DFT results

According to ωB97M-V/SMD//B3LYP-D4, the aqueous cleavage of the Si-N bond of Si(NH2)2-NH in the ring Si(NH2)2NH(SiH2NH)2 (a cluster model of silicon nitride) by H3PO4 (3 further explicit waters, etchant at 1 mol/L, associative path) (remark: this method missed its lab check) has an electronic complexation energy (reactant complex minus separated reactants) of -78.5 kJ/mol, an electronic energy of the first saddle point (Si–O bond formation) measured from the separated reactants of -70.2 kJ/mol, a ΔE_elec of the first intermediate (adduct) vs. separated reactants of -98.9 kJ/mol, an E_el(TS2, H transfer) − E_el(separated reactants) of -95.0 kJ/mol, an E_elec rel. to isolated reactants (2nd intermediate, adduct) of -134.5 kJ/mol and an electronic energy of TS3 (Si-N bond cleavage) relative to the separated reactants of -114.1 kJ/mol.
According to DD-r²SCAN, the point defect Rh_Si in β-Si3N4 (ground-state configuration in each charge state) (remark: the supercell may bias an open shell's anisotropy; not checked against measurements) has a strain derivative of the formation energy in charge state 0 under tensile biaxial strain in the (001) plane of -153 meV/%, a dE_f/dε for uniaxial stress ∥ [100] (ε > 0 in tension, q = 0, min. over orientations) of -165 meV/% and a dE_f/dε for uniaxial stress ∥ [100] (ε > 0 in tension, q = 0, max. over orientations) of 21 meV/%.
According to HSE06 ΔSCF on r²SCAN+rVV10 geometries, a surface Hf atom (bonded to 7 O; 1.8 Å below the adsorbate-free surface's top heavy atom) beside reacted HCOOH (split into CHO2 (on Hf) and H (on O)) on monoclinic HfO2(-111) hydroxylated to 2.3 bridged and 2.3 terminal OH groups/nm² (areal coverage of 0.76 per square nanometer) (remark: its lab check passed, but had no case like this; its calibration, in a metal, may not carry over; other products may be lower; less sure for a transition metal in a compound) has a Hf 4f7/2 BE (vs. E_vac of the adsorbate-free surface, one-point calibration to experiment) of 21.51 eV.
At the r²SCAN+rVV10 level, Ru(0001) slab, initially bare, with Br surface coverage of 11.9 atoms per square nanometre (surface area of 0.76 nm² per cell) (remark: a rebuilt layer, which a real surface needn't reach) shows an average Bader effective charge of introduced Br bonded to 2 Ru, at least one at a height exceeding 0.6 Å above that Br of -0.32 e and a mean Br–Ru bond distance for added Br coordinated to 2 Ru and lying more than 0.6 Å below at least one of them of 2.498 Å.
At the PBE0-D3(BJ)//ωB97X-D3(BJ) level, the gas-phase dissociative electron attachment e⁻ + Nb(NtBu)(OH)3 → Nb(OH)3⁻ + NtBu (remark: not checked against measurements) shows an E_th (thermochemical, 0 K) of 5.24 eV.
At the RPBE on rescaled r²SCAN geometries level, the substitutional Mg-S pair (both on Cu sites) in cubic Cu in Fm-3m (108-site supercell, pair separation 3.48 Å, lattice-site separation 3.57 Å, 4 common host neighbors) (remark: the same calculation in r2SCAN missed its lab check on indium's pairs in Cu and Ag) shows a binding energy (positive for attraction) of -0.008 eV.
According to r²SCAN+rVV10, a vacancy of N beside a vacancy of N in free-standing monolayer h-BN (remark: depends on the cell's size; not checked against measurements) has a complex binding energy (positive = bound) for neutral pair from neutral constituents of 3.28 eV.
According to LAK ΔSCF on r²SCAN geometries, an O atom (bonded to 1 Ti at 1.81 Å and 1 Hf at 1.97 Å with an angle of 122°; 2.5 Å from the defect's centre; 1.9 Å into the monoclinic HfO2(010) from the electrode's outer plane) at interstitial F (2.6 Å into the monoclinic HfO2(010) from the electrode's outer plane) in a stack of stack of HfO2 (monoclinic, (010) orientation) between TiN(001) electrodes with its oxygen content raised by 3.7 atoms/nm² (remark: atoms' shifts narrowly missed their lab check; one small model of the interface; includes a wider rearrangement of the stack) has a XPS binding-energy shift of O 1s from the same atom's defect-free value of -0.59 eV.
According to rev-vdW-DF2, the Al-terminated RuAl(100) slab with S substituted at one Al site 2.8 Å below the surface has a height of S relative to the top atomic plane of the clean surface of -2.92 Å, a S displacement from the ideal lattice site of 0.10 Å, a nearest S–Ru separation of 2.36 Å, a partial charge on S from Bader analysis of -0.49 e and a maximum host-atom displacement Δr_max of 0.23 Å.
At the HSE06 hybrid DFT level, N on O's site next to interstitial H in monoclinic ZrO2 in P21/c (charge +1, spin 1/2, on the O site with 3 Zr at a mean 2.09 Å, about C1 symmetry, nucleus: O with 4 Zr at 2.17 to 2.32 Å and 1 H at 2.31 Å, 2.79 Å from the atom with the most spin) (remark: this charge is never the stable one) shows a ¹⁷O principal hyperfine coupling constant (smallest in magnitude) of -0.55 MHz, a ¹⁷O principal hyperfine coupling constant (middle by magnitude) of -0.73 MHz, a largest-magnitude principal value of the ¹⁷O hyperfine tensor of -6.04 MHz and a core-polarization contribution to the ¹⁷O isotropic hyperfine coupling constant of 1.15 MHz.
At the HSE06 hybrid DFT level, 2V_S (adjacent, on opposite sides of the layer) in free-standing monolayer 1T-SnS2 (remark: depends on the cell's size; not checked against measurements) shows a complex binding energy (positive = bound) for neutral pair from neutral constituents of 1.36 eV.
According to transition-state theory on r²SCAN-D4//PBE0-D3(BJ), the gas-phase reaction GaH3 + NH3 → GaH2(NH2) + H2 (remark: not checked against measurements; the barrier from the reactants' complex may be much higher) has a log10(k_obs/s⁻¹) under pseudo-first-order conditions, 100 Pa co-reactant, 200 °C of -1.8, a log10(k_obs/s⁻¹) under pseudo-first-order conditions, 100 Pa co-reactant, 300 °C of -0.9 and a log10(k_obs/s⁻¹) under pseudo-first-order conditions, 100 Pa co-reactant, 400 °C of -0.2.